DFT results

When orthorhombic BiF11Y2 (Ibam, orthorhombic) is calculated with DFT-r2SCAN, the n-type DOS effective mass is 1.2 mₑ, the NC (300 K) is 3.2e+19 cm⁻³, the ΔE to next CB is 0.05 eV, the effective hole mass is 27 mₑ, the hole DOS effective mass is 19 mₑ and the effective valence band density of states (300 K) is 2.1e+21 cm⁻³.

We ran DFT-r2SCAN on monoclinic NaO4RbS (P21/m, monoclinic) and found that its n-type DOS effective mass is 0.50 mₑ, its NC (300 K) is 8.9e+18 cm⁻³, its ΔE to next CB is 2.21 eV, its effective hole mass is 4.9 mₑ, its hole DOS effective mass is 6.2 mₑ and its effective valence band density of states (300 K) is 3.9e+20 cm⁻³.

We ran DFT-r2SCAN on cubic AgCs2F6Rb (Fm-3m, cubic) and found that its n-type DOS effective mass is 34 mₑ, its NC (300 K) is 4.9e+21 cm⁻³, its splitting between the lowest CB and the next like-spin CB is 0.00 eV, its hole DOS effective mass is 38 mₑ, its effective valence band density of states (300 K) is 5.9e+21 cm⁻³ and its separation of the two highest valence bands in the VBM spin channel is 0.00 eV.

We ran r²SCAN+rVV10 on K2PdBr4 (P4/mmm) and found that its n-type DOS effective mass is 1.2 mₑ, its NC (300 K) is 3.1e+19 cm⁻³, its ΔE to next CB is 4.42 eV, its effective hole mass is 3.8 mₑ, its hole DOS effective mass is 7.3 mₑ and its effective valence band density of states (300 K) is 5e+20 cm⁻³.

We ran DFT-r2SCAN on tetragonal Cs2F5HfKO (I4mm, tetragonal) and found that its n-type DOS effective mass is 0.49 mₑ, its NC (300 K) is 8.5e+18 cm⁻³, its ΔE to next CB is 0.53 eV, its effective hole mass is 4.6 mₑ, its hole DOS effective mass is 20 mₑ and its effective valence band density of states (300 K) is 2.2e+21 cm⁻³.

We ran DFT-r2SCAN on tetragonal Au2MgO4 (I41/a, tetragonal) and found that its n-type DOS effective mass is 4.1 mₑ, its NC (300 K) is 2.1e+20 cm⁻³, its ΔE to next CB is 0.43 eV, its effective hole mass is 0.90 mₑ, its hole DOS effective mass is 4.8 mₑ and its effective valence band density of states (300 K) is 2.6e+20 cm⁻³.

We ran r²SCAN+rVV10 on monoclinic Ca2K2Se6U (C2/m, monoclinic) and found that its n-type DOS effective mass is 31 mₑ, its NC (300 K) is 4.4e+21 cm⁻³, its ΔE to next CB is 0.27 eV, its effective hole mass is 2.7 mₑ, its hole DOS effective mass is 3.3 mₑ and its effective valence band density of states (300 K) is 1.5e+20 cm⁻³.

We ran DFT-r2SCAN on rhombohedral H7IrMg2 (R-3m, rhombohedral) and found that its n-type DOS effective mass is 1.5 mₑ, its NC (300 K) is 4.6e+19 cm⁻³, its ΔE to next CB is 1.87 eV, its effective hole mass is 2.1 mₑ, its hole DOS effective mass is 6.9 mₑ and its effective valence band density of states (300 K) is 4.5e+20 cm⁻³.

We ran r²SCAN+rVV10 on Cs4KCuSb2 (R-3m) and found that its n-type DOS effective mass is 0.24 mₑ, its NC (300 K) is 3e+18 cm⁻³, its ΔE to next CB is 0.59 eV, its effective hole mass is 1.3 mₑ, its hole DOS effective mass is 2.5 mₑ and its effective valence band density of states (300 K) is 1e+20 cm⁻³.

When rhombohedral B12BrFr3H12 (R-3m, rhombohedral) is calculated with DFT-r2SCAN, the n-type DOS effective mass is 0.40 mₑ, the NC (300 K) is 6.2e+18 cm⁻³, the ΔE to next CB is 0.75 eV, the effective hole mass is 2.0 mₑ, the hole DOS effective mass is 13 mₑ and the effective valence band density of states (300 K) is 1.2e+21 cm⁻³.

When Fe3(PO4)2·8H2O (C2/m) is calculated with r²SCAN+U+rVV10, the n-type DOS effective mass is 14 mₑ, the NC (300 K) is 1.3e+21 cm⁻³, the splitting between the lowest CB and the next like-spin CB is 0.03 eV, the separation between the spin-up and spin-down conduction band minima is 0.01 eV, the hole DOS effective mass is 32 mₑ and the effective valence band density of states (300 K) is 4.5e+21 cm⁻³.

We ran DFT-r2SCAN on rhombohedral Cs2Cu3F12Hf (R-3m, rhombohedral) and found that its n-type DOS effective mass is 4.1 mₑ, its NC (300 K) is 2.1e+20 cm⁻³, its splitting between the lowest CB and the next like-spin CB is 0.71 eV, its separation between the spin-up and spin-down conduction band minima is 0.48 eV, its effective hole mass is 14 mₑ and its hole DOS effective mass is 8.5 mₑ.

We ran DFT-r2SCAN on orthorhombic KNa2NpO5 (Immm, orthorhombic) and found that its n-type DOS effective mass is 37 mₑ, its NC (300 K) is 5.7e+21 cm⁻³, its ΔE to next CB is 0.67 eV, its effective hole mass is 3.9 mₑ, its hole DOS effective mass is 8.5 mₑ and its effective valence band density of states (300 K) is 6.2e+20 cm⁻³.

When Ca2Si (Fm-3m) is calculated with DFT-r2SCAN, the n-type DOS effective mass is 0.96 mₑ, the NC (300 K) is 2.4e+19 cm⁻³, the ΔE to next CB is 1.34 eV, the effective hole mass is 2.1 mₑ, the hole DOS effective mass is 20 mₑ and the effective valence band density of states (300 K) is 2.2e+21 cm⁻³.

When rhombohedral CsN4Na3O12 (R32, rhombohedral) is calculated with DFT-r2SCAN, the n-type DOS effective mass is 2.9 mₑ, the NC (300 K) is 1.2e+20 cm⁻³, the ΔE to next CB is 0.30 eV, the hole DOS effective mass is 33 mₑ, the effective valence band density of states (300 K) is 4.8e+21 cm⁻³ and the valence-band separation Ev1 − Ev2 is 0.44 eV.

When RbLiNd2S4 (Cmcm) is calculated with r²SCAN+rVV10, the n-type DOS effective mass is 0.73 mₑ, the NC (300 K) is 1.6e+19 cm⁻³, the ΔE to next CB is 0.00 eV, the effective hole mass is 1.6 mₑ, the hole DOS effective mass is 4.3 mₑ and the effective valence band density of states (300 K) is 2.2e+20 cm⁻³.